First-principles data

Calculations on Ir$_{2}$Tm$_{2}$H$_{3}$ (No. 229) with r²SCAN yield a volume of 12.5 Å³ per atom.